Calculated properties

MgO, Sc–vacancy complex (Sc$_{\mathrm{Mg}}$–V$_{\mathrm{O}}$), most stable geometry for each charge state by r²SCAN (remark: not checked against measurements) → charge-state +1 relaxation volume, Fermi level pinned to the valence band edge 6.4 Å³, relaxation volume of the defect with charge +1, electron chemical potential at the CBM 16.2 Å³, (dE_f/dε_∥)_min over orientations, (001) biaxial strain, tension positive, q = +1, E$_{F}$ = E$_{VBM}$ -96 meV/%, maximum dE_f/dε over defect orientations for biaxial tensile strain in the (001) plane, q = +1, E$_{F}$ at the VBM -84 meV/%, minimum ∂E$_{form}$/∂ε over orientations, uniaxial tension along [110] with lateral relaxation, charge state +1, Fermi level at E$_{v}$ -46 meV/%, max ∂E$_{form}$/∂ε for [110] uniaxial stress, tension positive, maximum taken over orientations, charge state q = +1, ε$_{F}$ = VBM -40 meV/%